Computed values

1. cesium palladium fluoride Cs2PdF4 [P4/mmm]: r²SCAN theoretical lowest direct bandgap 2.31 eV
2. C9H13AgBr2N4S [P-1]: HSE theoretical lowest direct bandgap 4.17 eV, bandgap calculated with spin–orbit coupling (SOC) 4.13 eV
3. mercury cadmium sulfide HgCd2S3 [Cc]: HSE theoretical lowest direct bandgap 1.52 eV, bandgap calculated with spin–orbit coupling (SOC) 1.51 eV, theoretical lowest direct energy gap with spin–orbit effects 1.51 eV
4. SrTiH5 [Pnma]: HSE theoretical lowest direct bandgap 1.87 eV